First-principles data

Formula & Case & Method & Remark & Cation off-centring along the armchair axis at path coordinate s = 0.09 Å [Å] & Cation off-centring along the armchair axis at path coordinate s = 0.22 Å [Å] & Cation off-centring along the armchair axis at path coordinate s = 0.33 Å [Å] & Cation off-centring along the armchair axis at path coordinate s = 0.39 Å [Å] & Cation off-centring along the armchair axis at path coordinate s = 0.47 Å [Å] \\
\hline
an SnS-type monolayer of SnS & at -4% biaxial strain, uniform polarization reversal at fixed lattice, s is the path length over all atoms & r²SCAN+rVV10 & not checked against measurements & 0.25 & 0.16 & 0.07 & 0.03 & 0.00 \\